DFT results

When a Ru-on-In substitution in fluorite-type PtIn2 (1 out of 16) is calculated with r²SCAN, the DOS near E_F (about ±0.4 eV) is 0.400 states/eV per atom.
We ran HSE06 on ordered Rb0.5Li0.5Br (P4/nmm) and found that its lattice parameter along the a axis is 5.080 Å, its c is 9.764 Å, its density is 3.324 g/cc, its average distance from each atom to its closest neighbor is 2.777 Å and its closest atom–atom distance is 2.487 Å.
We ran r²SCAN on the (101) facet of Ti2Rh4Ni2B (I4/mmm) (17.7-Å-thick slab) and found that its DOS near E_F (about ±0.2 eV) is 0.805 states/eV per atom.
We ran PET-OMAD-S (machine-learned potential) on BaCa4Zn (P4/mmm) and found that its bulk modulus K is 18 GPa.
We ran r²SCAN on a Nb-on-Sc substitution in ScZrSnC (P-3m1) (1 out of 8) and found that its substitutional energy is 0.34 eV.
We ran LDA on a sheet of TeSe2 (C2/m) (4 layers) and found that its calculated min. direct gap is 0.945 eV.
We ran r²SCAN on MgHgSi2As4 (Ama2) and found that its bulk modulus K is 61 GPa.
We ran PBEsol+DMFT on PtV2S6 (C2/m) and found that its max. long-lived d moment (PM state) is 0.050 Bohr magnetons, its maximum instantaneous local moment of a d shell is 1.750 Bohr magnetons and its quasiparticle mass enhancement is 1.065.
We ran PBEsol+DMFT on LaIr3Ni2 (P6/mmm) and found that its max. long-lived d moment (PM state) is 0.086 Bohr magnetons and its maximum instantaneous local moment of a d shell is 1.056 Bohr magnetons.
We ran r²SCAN+SOC on a Se-on-Sb substitution (site 1 of 4) in Al6NAsSb4 (C2) (1 out of 16) (remark: doubtful: it includes the strain energy of another functional's geometry) and found that its substitutional energy is -1.22 eV.
We ran HISS on the (100) facet of MoCo3Ni4 (I4/mmm) (5.2-Å-thick slab) and found that its work function φ is 4.11 eV.
We ran HSE06 on Ti4Fe2PdPtSb4 (I-4) and found that its density is 8.456 g/cc, its average distance from each atom to its closest neighbor is 2.552 Å, its lattice parameter along the a axis is 6.011 Å, its c is 11.87 Å, its mean bond length at the Pt site for 8-fold coordination is 2.652 Å and its mean bond length at the Pd site for 8-fold coordination is 2.647 Å.
When a Bi-on-Mg substitution in MgPbSe2 (R3m) (1 out of 7) is calculated with r²SCAN, the substitutional energy is 2.71 eV.
When Pt substituting for Pd in PdAgZn2 (Fm-3m) (1 in 8) is calculated with r²SCAN, the lattice parameter along the a axis is 6.169 Å, the average of the 8 shortest interatomic distances from the doping site is 2.664 Å and the volumetric strain based on volume per atom is 0.079 %.
We ran HSE06 on the neutral Mn vacancy in Mn2GeI6 (P-31m) (27-atom simulation cell, with respect to the elemental phases) (remark: not the ground state; doubtful: it includes the strain energy of another functional's geometry) and found that its defect formation energy is 3.72 eV.
We ran LDA on a N-on-C substitution in Nb2AuC (P6_3/mmc) (1 out of 8) (remark: doubtful: it includes the strain energy of another functional's geometry) and found that its substitutional energy is -2.00 eV.
We ran HISS on a nanosheet of ordered Sn0.5Ge0.5Se (P2_1/c) (1 layer thick) and found that its conduction band minimum below the vacuum level is 3.16 eV.
We ran SevenNet-l3i5 (machine-learned potential) on Zn substituting for Cu in Ca2AuCu (P4/mmm) (1 in 8) and found that its substitutional energy is -0.38 eV.
We ran HSE06 on TlCoBiCl6 (P312) and found that its lattice parameter along the a axis is 6.785 Å and its c is 7.137 Å.
We ran HSE06 on the (11-20) facet of Pb3Sn2S2Se3 (R3m) (4.2-Å-thick slab) and found that its surface energy γ is 0.12 J m⁻².
We ran r²SCAN on a (001)-cut slab of Ti5WRu6 (roughly 13 Å in thickness, a {110} face of the cubic parent, outermost ruthenium substituted with rhodium) and found that its work function φ is 4.41 eV.
We ran optB88-vdW on TaNb2O6 (P42/mnm) and found that its DOS near E_F (about ±0.4 eV) is 0.321 states/eV per atom.
When a Pb-on-Ag substitution in RhAgF6 (R-3) (1 out of 4) is calculated with r²SCAN, the DOS near E_F (about ±0.4 eV) is 0.455 states/eV per atom, the spin polarization ratio near the Fermi energy is -79.01 %, the total spin moment per cell is 7 Bohr magnetons and the maximum site-projected spin moment is 0.780 Bohr magnetons.
When a Hg-on-Zn substitution (next to 6 Pd and 8 Zn) in Pd2Zn3 (R-3m) (1 out of 21) is calculated with MS1 (remark: doubtful: it includes the strain energy of another functional's geometry), the substitutional energy is 0.90 eV.